Calculations on Ba2LaTaO6 (R-3) (+0.75% uniaxial strain along [1-100]) with GGA-PBEsol (remark: doubtful) yield a m_e* of 0.74 m_0.